First-principles data

Crystal & Space group & Case & Method & Remark & Result \\
\hline
KNa3C4N4 & Fmm2, No. 42 & - & DFT (LDA) & doubtful: it includes the strain energy of another functional's geometry & energy of mixing from NaCN and KCN in the Pmmn structure 7.649 meV/atom \\
PtSnSeS2 & C2/m & -1.5% biaxial strain in the (010) plane & rVV10 & - & energy relative to the unstrained cell 1.827 meV/atom; mean in-plane stress, positive in tension -0.805 GPa \\
PtCuAgSb & F-43m & - & hybrid DFT (HSE06) & - & lowest optical phonon at the zone centre (negative if imaginary) 81.01 cm⁻¹ \\
Au2B2STe2Se & C2, No. 5 & - & PET-MAD-S 1.6 (machine-learned potential) & without LO-TO splitting & highest zone-center phonon 628 cm-1 \\
AlB4N5 & R3m & - & DFT (r2SCAN) & - & hole mass (harmonic mean over directions) 0.931 m_e \\
LiYRhSb & F-43m & - & optB88-vdW & - & bulk modulus 97 GPa \\
HfZrNiS4 & Cm, No. 8 & (001)-plane biaxial strain: +2% & DFT-PBEsol & - & energy relative to the unstrained cell 7.879 meV/atom; mean in-plane stress, positive in tension 3.317 GPa \\
Li4TeSeS4 & C2/m & - & optB88-vdW & - & hole mass (harmonic mean over directions) 0.688 m_e \\